## gaseous Ir(Me-amd)(C2H4)2⁻, doublet, anion of: (N,N'-dimethylacetamidinato)bis(ethylene)iridium
ωB97X-D3(BJ) results
E_ZPE: 6.439 eV

## gaseous Zn(OH)2⁺, doublet, cation of: dihydroxozinc
ωB97X-D3(BJ) results
E_ZPE: 0.649 eV
lowest harmonic vibrational wavenumber: 122 cm⁻¹
highest harmonic frequency: 3852 cm⁻¹

## gaseous Rh(NMe2)3⁻, doublet, anion of: tris(dimethylamido)rhodium
ωB97X-D3(BJ) results
E_ZPE: 6.586 eV

## gaseous Hf(EtCp)(NMe2)2⁻, singlet, anion of: bis(dimethylamido)(ethylcyclopentadienyl)hafnium
ωB97X-D3(BJ) results
remark: more diffuse functions might bind the anion more
E_ZPE: 8.188 eV

## gaseous Ta(NEt)F3⁺, doublet, cation of: (ethylimido)trifluorotantalum
ωB97X-D3(BJ) results
E_ZPE: 2.044 eV

## gaseous NiCp⁻, triplet, anion of: (cyclopentadienyl)nickel
ωB97X-D3(BJ) results
remark: a ground state's spin is unsure
E_ZPE: 2.187 eV

## gaseous Ru(CO)4(PMe3), name: tetracarbonyl(trimethylphosphine)ruthenium
ωB97X-D3(BJ) results
E_ZPE: 4.070 eV

## gaseous Ti(NH2)(NMe2), name: amido(dimethylamido)titanium
ωB97X-D3(BJ) results
remark: a structure keeps a stray imaginary mode
E_ZPE: 2.852 eV

## gaseous AgCl(PMe3)⁻, doublet, anion of: chloro(trimethylphosphine)silver
ωB97X-D3(BJ) results
remark: the ion is at best metastable
E_ZPE: 3.128 eV

## gaseous GaClI⁻, singlet, anion of: chloroiodogallium
ωB97X-D3(BJ) results
E_ZPE: 0.033 eV

## gaseous GeH2(OH)2, name: dihydroxygermane
ωB97X-D3(BJ) results
E_ZPE: 1.194 eV
lowest harmonic vibrational wavenumber: 213 cm⁻¹
highest harmonic frequency: 3900 cm⁻¹

## gaseous Sb(NMe2), name: (dimethylamido)antimony
ωB97X-D3(BJ) results
remark: a ground state's spin is unsure
E_ZPE: 2.218 eV

## gaseous Li(Me-amd), name: (N,N'-dimethylacetamidinato)lithium
ωB97X-D3(BJ) results
E_ZPE: 3.605 eV

## gaseous ZrCl3I⁺, doublet, cation of: trichloroiodozirconium
ωB97X-D3(BJ) results
E_ZPE: 0.118 eV
lowest harmonic vibrational wavenumber: 29 cm⁻¹
highest harmonic frequency: 486 cm⁻¹

## gaseous AsH2Ph⁺, doublet, cation of: phenylarsine
ωB97X-D3(BJ) results
E_ZPE: 2.924 eV

## gaseous Co(O)H⁻, quartet, anion of: hydridooxocobalt
ωB97X-D3(BJ) results
E_ZPE: 0.185 eV

## gaseous WOF2⁺, doublet, cation of: difluorooxotungsten
ωB97X-D3(BJ) results
E_ZPE: 0.208 eV

## gaseous Mo(NtBu)2Br⁻, singlet, anion of: bromobis(tert-butylimido)molybdenum
ωB97X-D3(BJ) results
E_ZPE: 6.903 eV

## gaseous GeHI⁻, doublet, anion of: iodogermylene
ωB97X-D3(BJ) results
E_ZPE: 0.163 eV

## gaseous B(SiH3)3, name: tris(silyl)borane
ωB97X-D3(BJ) results
E_ZPE: 2.134 eV

## gaseous InMe2I⁻, doublet, anion of: iododimethylindium
ωB97X-D3(BJ) results
E_ZPE: 1.909 eV

## gaseous CBr2I⁺, singlet, cation of: dibromoiodomethyl radical
ωB97X-D3(BJ) results
E_ZPE: 0.175 eV

## gaseous Al(NEt2)3⁻, doublet, anion of: tris(diethylamido)aluminium
ωB97X-D3(BJ) results
remark: the ion is at best metastable
E_ZPE: 11.326 eV

## gaseous CClBr2I⁻, doublet, anion of: dibromochloroiodomethane
ωB97X-D3(BJ) results
E_ZPE: 0.170 eV
lowest harmonic vibrational wavenumber: 54 cm⁻¹
highest harmonic frequency: 762 cm⁻¹

## gaseous Fe(acac), name: (acetylacetonato)iron
ωB97X-D3(BJ) results
remark: a ground state's spin is unsure
E_ZPE: 3.076 eV

## gaseous TiMe, name: methyltitanium
ωB97X-D3(BJ) results
E_ZPE: 0.901 eV
lowest harmonic vibrational wavenumber: 425 cm⁻¹
highest harmonic frequency: 3075 cm⁻¹

## gaseous MgCp(SMe)⁺, doublet, cation of: (cyclopentadienyl)(methanethiolato)magnesium
ωB97X-D3(BJ) results
E_ZPE: 3.349 eV

## gaseous Sn(NH2)2⁻, doublet, anion of: diamidotin
ωB97X-D3(BJ) results
E_ZPE: 1.317 eV
lowest harmonic vibrational wavenumber: 114 cm⁻¹
highest harmonic frequency: 3598 cm⁻¹

## gaseous BH3(AsH3)⁻, doublet, in loosely held pieces, anion of: (arsine)trihydridoboron
ωB97X-D3(BJ) results
E_ZPE: 1.315 eV
lowest harmonic vibrational wavenumber: 30 cm⁻¹
highest harmonic frequency: 2352 cm⁻¹

## gaseous AsHF⁻, singlet, anion of: fluorohydridoarsenic
ωB97X-D3(BJ) results
E_ZPE: 0.212 eV

## gaseous AlH3, name: aluminium trihydride
ωB97X-D3(BJ) results
E_ZPE: 0.508 eV

## gaseous MoBr4⁺, doublet, cation of: molybdenum tetrabromide
ωB97X-D3(BJ) results
E_ZPE: 0.112 eV
lowest harmonic vibrational wavenumber: 31 cm⁻¹
highest harmonic frequency: 402 cm⁻¹